In-Ga-O in the amorphous phase (In:Ga at. ratio 1:1), O atom (bonded to 3 In and 1 Ga; 3.77 Å from the defect) at interstitial H (charge -1; as H on metal; nearest metals Ga at 1.7 Å, In at 1.9 Å, Ga at 2.9 Å, Ga at 3.0 Å and In at 3.5 Å) by HSE06 on r2SCAN geometries (remark: such values missed their lab check; a learned potential made the glass; usually not the lowest form at this charge) => ¹⁷O quadrupole coupling C_Q (eQV_zz/h) 2.48 MHz
Ga-Zn-O in the amorphous phase (Ga:Zn at. ratio 1:2), O atom (bonded to 4 Zn at 1.95 to 2.00 Å), defect-free, quenched sample 5 by HSE06 on r2SCAN geometries (remark: such values missed their lab check; a learned potential made the glass) => ¹⁷O quadrupole coupling C_Q (eQV_zz/h) -1.28 MHz
amorphous In-Ga oxide (In:Ga = 2:1), O atom (bonded to 1 In and 2 Ga at 1.82 to 2.16 Å), defect-free, quenched sample 5 by r2SCAN meta-GGA (remark: such values missed their lab check; a learned potential made the glass) => ¹⁷O quadrupole coupling C_Q (eQV_zz/h) 5.57 MHz, EFG tensor asymmetry 0.78
amorphous Ga-Zn oxide (Ga:Zn = 1:5), O atom (bonded to 1 Ga and 3 Zn; to 1 Ga and 2 Zn without the defect; 3.00 Å from the defect) at an O vacancy holding one H (charge +1; as H on metal; the missing O was bonded to 4 Zn; nearest metals Zn at 1.8 Å, Zn at 1.9 Å, Zn at 2.6 Å, Zn at 2.7 Å and Zn at 3.1 Å) by HSE06 on r2SCAN geometries (remark: such values missed their lab check; a learned potential made the glass) => ¹⁷O quadrupole coupling C_Q (eQV_zz/h) 2.68 MHz
amorphous Ga2O3, O atom (bonded to 3 Ga; 2.71 Å from the defect) at an O vacancy with one H 3.0 Å away (charge -1; as H on metal; the missing O was bonded to 3 Ga; the metals nearest to the vacant site are Ga at 1.0 Å, Ga at 1.8 Å, Ga at 2.5 Å, Ga at 3.0 Å and Ga at 3.2 Å) by HSE06 on r2SCAN geometries (remark: such values missed their lab check; a learned potential made the glass; metals trap two of the electrons; includes a lasting rearrangement of the glass) => ¹⁷O quadrupole coupling C_Q (eQV_zz/h) 6.03 MHz
Ga-Zn-O in the amorphous phase (Ga:Zn at. ratio 5:1), O atom (bonded to 3 Ga; 3.34 Å from the defect) at an O vacancy holding one H (charge +1; as H on metal; the missing O was bonded to 2 Ga and 1 Zn; nearest metals Ga at 1.6 Å, Zn at 2.3 Å, Ga at 2.8 Å, Ga at 2.8 Å and Ga at 3.2 Å) by r2SCAN meta-GGA (remark: such values missed their lab check; a learned potential made the glass) => ¹⁷O quadrupole coupling C_Q (eQV_zz/h) 5.47 MHz, EFG tensor asymmetry 0.50
In-Zn-O in the amorphous phase (In:Zn at. ratio 1:3), O atom (bonded to 3 In and 1 Zn; 3.53 Å from the defect) at an O vacancy holding two H (charge +2; as one H on metal and a hydroxyl; the missing O was bonded to 3 In and 1 Zn; nearest metals Zn at 1.7 Å, In at 2.0 Å, In at 2.6 Å, In at 3.0 Å and In at 3.6 Å) by HSE06 on r2SCAN geometries (remark: such values missed their lab check; a learned potential made the glass) => ¹⁷O quadrupole coupling C_Q (eQV_zz/h) -1.77 MHz
a-InGaZnO (In:Ga:Zn = 1:2:1), O atom (bonded to 2 Ga and 1 Zn; 3.17 Å from the defect) at an O vacancy (charge 0; the missing O was bonded to 1 In and 2 Ga; nearest metals Ga at 1.6 Å, Ga at 1.6 Å, In at 2.9 Å, Ga at 3.1 Å and Zn at 3.1 Å) by HSE06 on r2SCAN geometries (remark: such values missed their lab check; a learned potential made the glass) => ¹⁷O quadrupole coupling C_Q (eQV_zz/h) -4.98 MHz
Ga-Zn-O in the amorphous phase (Ga:Zn at. ratio 1:1), O atom (bonded to 2 Ga and 1 Zn; 2.74 Å from the defect) at interstitial H (charge -1; as H on metal; nearest metals Zn at 1.6 Å, Zn at 2.0 Å, Zn at 3.2 Å, Ga at 3.2 Å and Zn at 3.5 Å) by r2SCAN meta-GGA (remark: such values missed their lab check; a learned potential made the glass; usually not the lowest form at this charge) => ¹⁷O quadrupole coupling C_Q (eQV_zz/h) 4.92 MHz, EFG tensor asymmetry 0.30
a-InGaZnO (In:Ga:Zn = 1:4:1), O atom (bonded to 1 In, 2 Ga and 1 Zn; 2.51 Å from the defect) at an O vacancy holding one H (charge -1; as H on metal; the missing O was bonded to 1 In, 1 Ga and 1 Zn; nearest metals Zn at 2.2 Å, Ga at 2.2 Å, In at 2.5 Å, Ga at 2.8 Å and Zn at 3.1 Å) by HSE06 on r2SCAN geometries (remark: such values missed their lab check; a learned potential made the glass; it may ionize in a larger cell; metals trap two of the electrons, and in HSE06 such forms are almost never as stable as charge +1) => ¹⁷O quadrupole coupling C_Q (eQV_zz/h) -1.54 MHz
In-Ga-O in the amorphous phase (In:Ga at. ratio 1:2), O atom (bonded to 2 In and 1 Ga at 1.88 to 2.16 Å), defect-free, quenched sample 5 by HSE06 on r2SCAN geometries (remark: such values missed their lab check; a learned potential made the glass) => ¹⁷O quadrupole coupling C_Q (eQV_zz/h) 4.45 MHz
amorphous InGaZnO4 of low density (5.24 g/cm³), O atom (bonded to 2 Ga and 1 Zn; 3.33 Å from the defect) at an O vacancy with one H 2.3 Å away (charge +1; as H on metal; the missing O was bonded to 1 In, 1 Ga and 1 Zn; the metals nearest to the vacant site are In at 2.1 Å, Zn at 2.4 Å, Ga at 3.3 Å, In at 3.5 Å and Zn at 3.7 Å) by r2SCAN meta-GGA (remark: such values missed their lab check; a learned potential made the glass; includes a lasting rearrangement of the glass) => ¹⁷O quadrupole coupling C_Q (eQV_zz/h) 5.19 MHz, EFG tensor asymmetry 0.88